Formula	System	Method	Result
orthorhombic Ni$_{2}$Si	neutral Ni monovacancy (V$_{Ni}$) (site 1 of 2), simulation box of 24 atoms	optB88-vdW	DOS within ~0.4 eV of E$_{F}$ 0.410 states/eV per atom
1T-TiSSe	-	rVV10	a 3.505 angstrom; lattice parameter c 5.937 angstrom; calculated density 4.176 g/cc; mean nearest-neighbour (NN) spacing 2.487 angstrom; average spacing between neighboring layers 5.937 angstrom